Computed values

Ca₂SbS in R3̄m was studied in r2SCAN+rVV10, where its ωp equals 3.72 eV, its rms band velocity at the Fermi level equals 6.01 ×10⁵ m/s, its ρ0λ product equals 23.4 ×10⁻¹⁶ Ω m², its minimum plasma energy ħω_p equals 0.18 eV, its highest plasma frequency ωp in any direction equals 4.55 eV and its ρλ along the most favorable axis equals 15.6 ×10⁻¹⁶ Ω m².
Within r2SCAN, Sc3MgN in C2/m is found to have an ωp of 1.58 eV, an rms band velocity at the Fermi level of 1.99 ×10⁵ m/s, a ρ0λ product of 42.3 ×10⁻¹⁶ Ω m², a minimum plasma energy ħω_p of 1.17 eV, a highest plasma frequency ωp in any direction of 1.77 eV and a ρλ along the most favorable axis of 33.5 ×10⁻¹⁶ Ω m².
Within r2SCAN, Sr2NiAgAs2 in P-6m2 is found to have an ωp of 3.16 eV, an rms band velocity at the Fermi level of 4.05 ×10⁵ m/s, a ρ0λ product of 25.6 ×10⁻¹⁶ Ω m², a minimum plasma energy ħω_p of 0.46 eV, a highest plasma frequency ωp in any direction of 3.86 eV and a ρλ along the most favorable axis of 17.8 ×10⁻¹⁶ Ω m².
Within r2SCAN, LaIrSn₃ in Pmn2₁ is found to have an ωp of 2.00 eV, an rms band velocity at the Fermi level of 3.34 ×10⁵ m/s, a ρ0λ product of 47.4 ×10⁻¹⁶ Ω m², a minimum plasma energy ħω_p of 1.75 eV, a highest plasma frequency ωp in any direction of 2.32 eV and a ρλ along the most favorable axis of 41.7 ×10⁻¹⁶ Ω m².
Ti₄TaBi₂ in I4/mcm was studied in r2SCAN, where its ωp equals 1.60 eV, its rms band velocity at the Fermi level equals 1.74 ×10⁵ m/s, its ρ0λ product equals 37.0 ×10⁻¹⁶ Ω m², its minimum plasma energy ħω_p equals 1.29 eV, its highest plasma frequency ωp in any direction equals 2.09 eV and its ρλ along the most favorable axis equals 23.7 ×10⁻¹⁶ Ω m².
Within r2SCAN, Ba₂MgZn in Fm3̄m is found to have an ωp of 4.10 eV, an rms band velocity at the Fermi level of 5.72 ×10⁵ m/s and a ρ0λ product of 17.3 ×10⁻¹⁶ Ω m².
TaNi₆In in P4/mmm was studied in r2SCAN, where its ωp equals 2.32 eV, its rms band velocity at the Fermi level equals 4.53 ×10⁵ m/s, its ρ0λ product equals 44.6 ×10⁻¹⁶ Ω m², its minimum plasma energy ħω_p equals 2.22 eV, its highest plasma frequency ωp in any direction equals 2.37 eV and its ρλ along the most favorable axis equals 42.5 ×10⁻¹⁶ Ω m².
Within r2SCAN, Sr₂Au₄In₅ in Immm is found to have an ωp of 4.72 eV, an rms band velocity at the Fermi level of 7.53 ×10⁵ m/s, a ρ0λ product of 17.6 ×10⁻¹⁶ Ω m², a minimum plasma energy ħω_p of 4.53 eV, a highest plasma frequency ωp in any direction of 4.96 eV and a ρλ along the most favorable axis of 17.1 ×10⁻¹⁶ Ω m².
Within r2SCAN, Ni₂Pd₃Pt in C2/m is found to have an ωp of 5.00 eV, an rms band velocity at the Fermi level of 4.12 ×10⁵ m/s, a ρ0λ product of 10.2 ×10⁻¹⁶ Ω m², a minimum plasma energy ħω_p of 4.55 eV, a highest plasma frequency ωp in any direction of 5.29 eV and a ρλ along the most favorable axis of 8.95 ×10⁻¹⁶ Ω m².
W₂RhIr₅ in Amm2 was studied in r2SCAN, where its ωp equals 4.66 eV, its rms band velocity at the Fermi level equals 4.71 ×10⁵ m/s, its ρ0λ product equals 11.4 ×10⁻¹⁶ Ω m², its minimum plasma energy ħω_p equals 4.49 eV, its highest plasma frequency ωp in any direction equals 4.78 eV and its ρλ along the most favorable axis equals 10.8 ×10⁻¹⁶ Ω m².
Within r2SCAN, Ru₃GaAl₂ in Cmmm is found to have an ωp of 6.91 eV, an rms band velocity at the Fermi level of 5.45 ×10⁵ m/s, a ρ0λ product of 6.34 ×10⁻¹⁶ Ω m², a minimum plasma energy ħω_p of 6.56 eV, a highest plasma frequency ωp in any direction of 7.08 eV and a ρλ along the most favorable axis of 5.80 ×10⁻¹⁶ Ω m².
Within r2SCAN, Nb₄AlSnC₂ in P6̄m2 is found to have an ωp of 4.67 eV, an rms band velocity at the Fermi level of 5.21 ×10⁵ m/s, a ρ0λ product of 13.3 ×10⁻¹⁶ Ω m², a minimum plasma energy ħω_p of 1.99 eV, a highest plasma frequency ωp in any direction of 5.54 eV and a ρλ along the most favorable axis of 9.68 ×10⁻¹⁶ Ω m².
Pd₂MnIn in Fm3̄m was studied in r2SCAN, where its ωp equals 7.35 eV, its rms band velocity at the Fermi level equals 9.11 ×10⁵ m/s, its ρ0λ product equals 8.51 ×10⁻¹⁶ Ω m² and its spin polarization P of the electric current equals 21 %.
Rh6IrPt in P4/mmm was studied in r2SCAN, where its ωp equals 7.74 eV, its rms band velocity at the Fermi level equals 5.27 ×10⁵ m/s, its ρ0λ product equals 4.65 ×10⁻¹⁶ Ω m², its minimum plasma energy ħω_p equals 7.05 eV, its highest plasma frequency ωp in any direction equals 8.06 eV and its ρλ along the most favorable axis equals 4.32 ×10⁻¹⁶ Ω m².
Within r2SCAN, ZrTi₂Ni₃PdAs₄ in Pm is found to have an ωp of 1.10 eV, an rms band velocity at the Fermi level of 1.98 ×10⁵ m/s, a ρ0λ product of 86.6 ×10⁻¹⁶ Ω m², a minimum plasma energy ħω_p of 0.90 eV, a highest plasma frequency ωp in any direction of 1.26 eV and a ρλ along the most favorable axis of 70.5 ×10⁻¹⁶ Ω m².
Within r2SCAN, LiNiGa in P6₃/mmc is found to have an ωp of 6.60 eV, an rms band velocity at the Fermi level of 6.28 ×10⁵ m/s, a ρ0λ product of 7.72 ×10⁻¹⁶ Ω m², a minimum plasma energy ħω_p of 6.51 eV, a highest plasma frequency ωp in any direction of 6.79 eV and a ρλ along the most favorable axis of 6.45 ×10⁻¹⁶ Ω m².
Within r2SCAN, Y₂Rh₁₂Sb₇ in P3̄ is found to have an ωp of 2.14 eV, an rms band velocity at the Fermi level of 2.08 ×10⁵ m/s, a ρ0λ product of 25.8 ×10⁻¹⁶ Ω m², a minimum plasma energy ħω_p of 1.87 eV, a highest plasma frequency ωp in any direction of 2.59 eV and a ρλ along the most favorable axis of 18.8 ×10⁻¹⁶ Ω m².
Zr3Co8Ir in R3m was studied in r2SCAN, where its ωp equals 2.15 eV, its rms band velocity at the Fermi level equals 1.93 ×10⁵ m/s, its ρ0λ product equals 25.7 ×10⁻¹⁶ Ω m², its minimum plasma energy ħω_p equals 1.47 eV, its highest plasma frequency ωp in any direction equals 2.42 eV and its ρλ along the most favorable axis equals 22.8 ×10⁻¹⁶ Ω m².
Within r2SCAN, Hf₂Ir₃Sn₂ in R3m is found to have an ωp of 1.96 eV, an rms band velocity at the Fermi level of 2.38 ×10⁵ m/s, a ρ0λ product of 32.8 ×10⁻¹⁶ Ω m², a minimum plasma energy ħω_p of 1.85 eV, a highest plasma frequency ωp in any direction of 2.01 eV and a ρλ along the most favorable axis of 31.8 ×10⁻¹⁶ Ω m².
Hf₂PdCu₃ in P4mm was studied in r2SCAN, where its ωp equals 3.42 eV, its rms band velocity at the Fermi level equals 4.58 ×10⁵ m/s, its ρ0λ product equals 21.5 ×10⁻¹⁶ Ω m², its minimum plasma energy ħω_p equals 1.99 eV, its highest plasma frequency ωp in any direction equals 3.94 eV and its ρλ along the most favorable axis equals 15.9 ×10⁻¹⁶ Ω m².
Ir₂Pt in I4/mmm was studied in r2SCAN, where its ωp equals 8.08 eV, its rms band velocity at the Fermi level equals 5.62 ×10⁵ m/s, its ρ0λ product equals 4.50 ×10⁻¹⁶ Ω m², its minimum plasma energy ħω_p equals 7.43 eV, its highest plasma frequency ωp in any direction equals 8.39 eV and its ρλ along the most favorable axis equals 4.14 ×10⁻¹⁶ Ω m².
Within r2SCAN, Hf₃C₂As in P6₃/mmc is found to have an ωp of 4.44 eV, an rms band velocity at the Fermi level of 6.23 ×10⁵ m/s, a ρ0λ product of 16.0 ×10⁻¹⁶ Ω m², a minimum plasma energy ħω_p of 2.22 eV, a highest plasma frequency ωp in any direction of 5.21 eV and a ρλ along the most favorable axis of 11.7 ×10⁻¹⁶ Ω m².
Within r2SCAN, CaPdAl2 in Pnma is found to have an ωp of 2.74 eV, an rms band velocity at the Fermi level of 4.21 ×10⁵ m/s, a ρ0λ product of 29.3 ×10⁻¹⁶ Ω m², a minimum plasma energy ħω_p of 2.20 eV, a highest plasma frequency ωp in any direction of 3.21 eV and a ρλ along the most favorable axis of 22.5 ×10⁻¹⁶ Ω m².
BaCa3Ni in Pmn21 was studied in r2SCAN+rVV10, where its ωp equals 1.69 eV, its rms band velocity at the Fermi level equals 2.59 ×10⁵ m/s, its ρ0λ product equals 48.3 ×10⁻¹⁶ Ω m², its minimum plasma energy ħω_p equals 1.45 eV, its highest plasma frequency ωp in any direction equals 1.81 eV and its ρλ along the most favorable axis equals 42.8 ×10⁻¹⁶ Ω m².